crystal, space group, method, formation energy per atom [eV atom⁻¹]
Zn2SeTe, #160, DFT (PBEsol), -0.51